Simulation summary

PBEsol on HSE06 geometries predicts that In(Ga)–V(Ga) in gallium(III) nitride (charge -2, spin 1/2, about Cs symmetry, nucleus: Ga with 4 N at 1.94 to 1.95 Å, 4.4 Å from the atom with the most spin, mean of 2 alike) (remark: rough, as it's sensitive to the k-mesh; the isotropic part lacks core polarization) has a Fermi contact term for ⁶⁹Ga of -7.29 MHz and a ⁶⁹Ga anisotropic hyperfine parameter b (A∥ = a + 2b) of 0.92 MHz.
DD-PBE0 on HSE06 geometries gives Ge(Ga)–Ti(Ga) in monoclinic gallium(III) oxide (charge +1, spin 1/2, on the Ga site with 4 O at a mean 1.84 Å and the Ga site with 6 O at a mean 2.00 Å, about C1 symmetry, nucleus: Ga with 4 O at 1.82 to 1.88 Å, 3.32 Å from the atom with the most spin) (remark: rough, as it's sensitive to the k-mesh; the isotropic part lacks core polarization) a Fermi contact term for ⁶⁹Ga of 43.2 MHz and a ⁶⁹Ga anisotropic hyperfine parameter b (A∥ = a + 2b) of 1.33 MHz.